Simulation summary

tetragonal SnPdAg2 [P4/mmm] | optB88-vdW (remark: doubtful: it includes the strain energy of another functional's geometry) | excess enthalpy over a mechanical mixture of Pm-3m Pd3Sn and Pm-3m Ag3Sn: 0.660 meV per atom